{"compound": "non-crystalline In–Ga–Zn oxide with [In]:[Ga]:[Zn] = 5:1:6", "system": "In atom (bonded to 5 O at 2.04 to 2.25 Å), no defects, quench #5", "method": "r2SCAN with semicore states", "remark": "such values missed their lab check, which had only other elements; a learned potential made the glass", "indium-115 quadrupolar coupling C_Q [MHz]": -136}
{"compound": "(001)Si/Si4O5N2 structure", "system": "O atom (bonded to 2 Si at 1.62 to 1.63 Å with an angle of 122°; 5.1 Å from the defect's centre; 4.5 Å into the amorphous Si4O5N2 from the other interface) at an O vacancy with added 2 F (charge 0; 1.5 Å into the amorphous Si4O5N2 from the interface) in a stack", "method": "r2SCAN ΔSCF on HSE06 geometries", "remark": "atoms' shifts narrowly missed their lab check; one small model of the interface", "O 1s core-level shift relative to the same atom in the defect-free structure [eV]": -0.20}
{"compound": "orthorhombic Ni2Si", "space_group": "Pnma, no. 62", "system": "Sb impurity, chemical potentials bounded by the elemental phases or spontaneous vacancy formation, competing compounds not considered", "method": "PBEsol on r2SCAN geometries", "remark": "not checked against measurements; this route is in doubt", "activation energy for interstitial diffusion at equilibrium under Ni-rich conditions, referenced to the most stable site [eV]": 7.17, "activation energy for interstitial diffusion at equilibrium under Si-rich conditions, referenced to the most stable site [eV]": 5.29}
{"compound": "hexagonal Ti2AlN", "space_group": "P6_3/mmc, no. 194", "system": "bismuth substituting for titanium", "method": "DFT (r2SCAN)", "remark": "not checked against measurements", "defect formation energy of dissolved Bi, chemical potentials fixed by bulk Bi and bulk Ti [eV]": 4.88}
{"compound": "non-crystalline In-Zn oxide of metal composition In:Zn = 5:1", "system": "O atom (bonded to 3 In and 1 Zn; 3.68 Å from the defect) at interstitial H (charge -1; as a hydroxyl; nearest metals In at 2.6 Å, In at 2.8 Å, In at 2.8 Å, In at 2.8 Å and In at 2.8 Å)", "method": "HSE06 on r2SCAN geometries", "remark": "such values missed their lab check; a learned potential made the glass; it may ionize in a larger cell; metals trap two of the electrons, and in HSE06 such forms are almost never as stable as charge +1; includes a lasting rearrangement of the glass", "¹⁷O quadrupolar coupling constant C_Q [MHz]": -2.59}
{"compound": "wurtzite GaN", "space_group": "P63mc", "system": "Zn on Ga's site next to a vacancy of Ga, charge -1, spin 3/2, about C1 symmetry, nucleus: Zn with 4 N at 1.97 to 2.04 Å, part of the defect, 1.97 Å from the atom with the most spin", "method": "hybrid DFT (HSE06)", "remark": "the isotropic part lacks core polarization", "principal component of A(⁶⁷Zn) with the smallest absolute value [MHz]": -5.91, "principal component of A(⁶⁷Zn) with the second-largest absolute value [MHz]": -6.18, "⁶⁷Zn HFC tensor eigenvalue of greatest magnitude [MHz]": -8.18}
{"compound": "0.5 ML O(3-fold hollow)/Mo(110)-(2×1)", "system": "Cl atom (bonded to W; Cl-W 2.29 Å) of intact adsorbed WCl5, areal coverage of 0.89 per square nanometer", "method": "r2SCAN ΔSCF on r2SCAN+rVV10 geometries", "remark": "its lab check passed, but had no case like this; partly dissociated, with a bond stretched by over 18%; at best metastable, as a reacted form is lower; may include a change of magnetic state", "Cl 2p3/2 BE (vs. EF, one-point calibration to experiment) [eV]": 197.85}
{"compound": "H-passivated Si(100)-2×1 surface made up of H–Si–Si–H dimers", "system": "band of the bend of SiH bonded to three Si (8 modes per cell) at the reacting site after the step Si-H* + Ru(EtCp)(dmpd) → Si-Ru(EtCp)* + Hdmpd (dmpd = 2,4-dimethylpentadienyl), 1.2 nm² surface cell", "method": "r2SCAN+rVV10", "remark": "the product may have lower forms", "mean harmonic wavenumber weighted by IR intensity [cm⁻¹]": 623, "harmonic wavenumber ν̃ of the deuterated analogue (D instead of H) [cm⁻¹]": 462}
{"compound": "unsupported 6-cation-layer (001) slab cleaved from ferroelectric o-ZrO2 (Pca21)", "system": "polar c axis, F⁻ adsorption on the positive face and H⁺ adsorption on the negative face, 1 of each per 27 Å² surface cell", "method": "HSE06 on r2SCAN+rVV10 geometries", "remark": "not checked against measurements; rough, as the bare film leaves this phase", "formation energy per pair of surface charges from the clean film and HF (negative when energetically favoured) [eV]": -0.673}
{"compound": "non-crystalline In–Ga–Zn oxide with [In]:[Ga]:[Zn] = 3:2:1", "system": "In atom (bonded to 5 O; to 6 O without the defect; 2.94 Å from the defect) at an O vacancy holding one H (charge -1; as H on metal; the missing O was bonded to 2 In and 2 Ga; nearest metals Ga at 1.6 Å, Ga at 1.7 Å, In at 2.5 Å, In at 2.9 Å and In at 3.5 Å)", "method": "LAK on r2SCAN geometries", "remark": "such values missed their lab check, which had only other elements; a learned potential made the glass; metals trap two of the electrons, and in HSE06 such forms are almost never as stable as charge +1; includes a lasting rearrangement of the glass; the sign means little, as η is near 1", "indium-115 quadrupolar coupling C_Q [MHz]": -217}
{"compound": "pristine tantalum (110) substrate", "system": "surface Ta atom (bonded to 10 Ta, and to C of the adsorbate; level with the adsorbate-free surface's top heavy atom; one of 3 alike) beside intact adsorbed aniline, areal coverage of 0.81 per square nanometer", "method": "PBEsol ΔSCF on r2SCAN+rVV10 geometries", "remark": "its lab check passed, but had no case like this", "Ta 4f7/2 BE (vs. EF, one-point calibration to experiment) [eV]": 21.98, "Ta 4f7/2 CLS relative to the substrate component [eV]": 0.42}
{"compound": "unsupported 6-cation-layer (111) slab cleaved from ferroelectric o-ZrO2 (Pca21)", "system": "c-axis polarization, (1×2) surface cell, passivated with 2 OH⁻ at the positive polar face and 2 H⁺ at the negative polar face, 1 Si on Zr sites in a 92 Å² cell, dopants mid-film", "method": "LDA on r2SCAN+rVV10 geometries", "remark": "not checked against measurements; sensitive to the arrangement of H; its sign can depend on which middle layer the dopants took", "vacuum-level step change ΔΔE_vac (doped minus undoped, positive minus negative side of the polarisation) [eV]": -0.37}
{"compound": "rutile GeO2", "system": "vacancy on the oxygen sublattice next to nitrogen substituting for oxygen, charge +4, C1 but nearly Cs symmetry, local vibrational mode: the highest of 2, mainly a stretch of O-N", "method": "DFT (r2SCAN)", "remark": "its lab check passed, but had no case like this", "harmonic vibrational wavenumber [cm⁻¹]": 1247, "harmonic LVM frequency (defect nitrogen as ¹⁵N instead of ¹⁴N) [cm⁻¹]": 1226, "ω_harm (¹⁶O→¹⁸O, one O at 1.31 Å from defect N) [cm⁻¹]": 1214}
{"compound": "zinc-blende SiC (3C, F-43m) containing 7.6×10²⁰ Zn atoms/cm³ in place of 1.56% of the C atoms", "system": "periodically doped with neutral impurities, r2SCAN cell parameters from before doping, excluding SOC", "method": "TASK on r2SCAN geometries", "remark": "not checked against measurements", "theoretical VBM-referenced mean energy of the in-gap impurity band (IB) for minority spin [eV]": 1.84, "theoretical E_bottom(in-gap impurity band, minority spin) − E_VBM [eV]": 1.71, "theoretical top of the minority-spin in-gap impurity band relative to the VBM [eV]": 2.10, "occupation of the minority-spin impurity band in the band gap [%]": 89, "percentage zinc character of the dopant-induced in-gap band in the minority spin channel [%]": 28, "projection of the spin-down (minority) in-gap impurity band onto the atoms adjacent to Zn [%]": 29}
{"compound": "amorphous In-Ga-Zn oxide (In:Ga:Zn = 1:1:4)", "system": "Zn atom (bonded to 4 O; 3.92 Å from the defect) at interstitial H (charge -1; as H on metal; nearest metals Zn at 1.6 Å, Zn at 1.7 Å, In at 2.9 Å, In at 2.9 Å and Zn at 3.0 Å)", "method": "DFT (r2SCAN)", "remark": "such values missed their lab check; a learned potential made the glass; usually not the lowest form at this charge", "C_Q (e²qQ/h) of ⁶⁷Zn [MHz]": -18.8, "EFG tensor asymmetry": 0.43}
{"compound": "non-crystalline In–Ga–Zn oxide with [In]:[Ga]:[Zn] = 10:1:1", "system": "In atom (neighbours O at 2.06, 2.10, 2.12, 2.15, 2.21 and 2.55 Å; nearest metal Zn at 2.92 Å; 7.58 Å from the defect) at an O vacancy holding one H (charge 0; as H on metal; the missing O was bonded to 3 In and 1 Ga; nearest metals Ga at 1.8 Å, In at 2.3 Å, In at 2.5 Å, In at 2.8 Å and In at 3.5 Å)", "method": "DFT (r2SCAN)", "remark": "not checked against measurements; a learned potential made the glass; it may ionize in a larger cell; this method's Ga and In couplings were 30 to 70% too small in two measured radicals; the isotropic part lacks core polarization; this form is never the stable one in HSE06", "isotropic hyperfine constant A_iso of ¹¹⁵In [MHz]": 47.0, "smallest-magnitude principal value of the ¹¹⁵In hyperfine tensor [MHz]": 46.3, "¹¹⁵In hyperfine interaction along the principal axis of second-strongest coupling [MHz]": 46.4, "principal ¹¹⁵In hyperfine coupling constant of greatest magnitude [MHz]": 48.4}
{"compound": "hexagonal TaN", "space_group": "P-6m2, no. 187", "system": "(10-10) cleavage with Pt replacing Ta atoms at the fracture plane, WC-type lattice, Pt density 2.95 nm⁻² or 1 in 4 primitive plane cells, charge-neutral cell, cut between atomic layers 1.70 Å apart, exposing N on one side and Ta on the other", "method": "DFT (r2SCAN)", "remark": "r2SCAN probably overstates the clean faces' magnetism", "unrelaxed cleavage energy at full separation [J m-2]": 4.624}
{"compound": "the reaction AlH3(N(CH3)3)* → AlH3* + N(CH3)3* on Ru(0001) precovered with 13.8 Al per nm²", "system": "1.02 nm² cell", "method": "optB88-vdW//rev-vdW-DF2", "remark": "the same calculation in rev-vdW-DF2 missed its lab check on clean surfaces' barriers; the surface itself rearranges; no saddle, as the path falls straight to the products", "top of the proposed energy profile, with the gas-phase reactant as the zero of energy [eV]": -0.65}
{"compound": "Ru(acac)(CO)2 adsorbed on Al/Ru-terminated RuAl(110)", "system": "acac: acetylacetonate", "method": "rev-vdW-DF2", "remark": "this method missed its lab check", "formation energy relative to Ru(s), CH4(g), H2O(g) and H2(g) [eV]": 6.32}
{"compound": "single Fe adatom at a close-packed step on the Ir(100) surface", "method": "transition-state theory on RPBE with r2SCAN+rVV10's prefactor", "remark": "the same calculation in r2SCAN+rVV10 missed its lab check on barriers", "hopping rate per path for step descent at 25 °C [s⁻¹]": 2.3e-07, "hopping rate per path for step descent at 100 °C [s⁻¹]": 0.0017, "hopping rate per path for step descent at 250 °C [s⁻¹]": 44, "hopping rate per path for step descent at 400 °C [s⁻¹]": 12000}
{"compound": "amorphous In-Ga oxide (In:Ga = 1:1)", "system": "In atom (with a share of the trapped electrons; neighbours O at 2.09, 2.14 and 2.15 Å; nearest metal Ga at 2.60 Å; 1.66 Å from the defect) at an O vacancy with one H 2.1 Å away (charge -1; as H on metal; the missing O was bonded to 3 Ga; the metals nearest to the vacant site are Ga at 1.7 Å, In at 1.7 Å, Ga at 2.7 Å, Ga at 3.3 Å and Ga at 3.4 Å)", "method": "LAK on r2SCAN geometries", "remark": "such values missed their lab check, which had only other elements; a learned potential made the glass; metals trap two of the electrons, and in HSE06 such forms are almost never as stable as charge +1; includes a lasting rearrangement of the glass", "indium-115 quadrupolar coupling C_Q [MHz]": 227, "EFG tensor asymmetry": 0.65}
{"compound": "hydroxylated monoclinic HfO2(-111), with 2.3 terminal OH, 2.3 bridging OH and 2.3 H2O per nm²", "system": "surface Hf atom (bonded to 6 O, and to N of the adsorbate; 1.9 Å below the adsorbate-free surface's top heavy atom) beside the adsorbed product of the step O-H* + Sn(NMe2)4 → O-Sn(NMe2)3* + HNMe2, coverage 0.76 per nm²", "method": "r2SCAN on r2SCAN+rVV10 geometries", "remark": "the product may have lower forms", "Q_Bader of Hf (ground state) [e]": 2.65, "final-state partial charge on Hf from Bader analysis, including the charge of the core hole [e]": 2.77}
{"compound": "the transition state of the gas-phase protolysis WO2Cl2 + HBr → WO2BrCl + HCl", "system": "singlet path", "method": "ωB97X-D3(BJ)", "imag. freq. (abs. value) [cm⁻¹]": 488, "Σq_Hirshfeld (atoms of reactant 1) [e]": -0.11}
{"compound": "h-BN", "system": "nitrogen-on-boron antisite, at the measured lattice, charge +1, spin 1/2, about D3h symmetry, nucleus: B with 3 N at 1.44 to 1.46 Å, 4.35 Å from the atom with the most spin, mean of 3 alike", "method": "hybrid DFT (HSE06)", "remark": "in a test radical the isotropic part was over 25% off the all-electron value", "isotropic component of the boron-11 hyperfine interaction [MHz]": -1.02, "axial part b of the boron-11 hyperfine tensor (where A∥ = a + 2b) [MHz]": 0.33}